Calculated properties

BaLaAuSeS2 (Cmcm, no. 63) by r2SCAN+rVV10 (remark: elastically unstable) -> stiffness matrix element C11 111 GPa, stiffness matrix element C12 41.0 GPa, stiffness matrix element C13 20.3 GPa, stiffness matrix element C22 68.4 GPa, stiffness matrix element C23 27.6 GPa, stiffness matrix element C33 88.4 GPa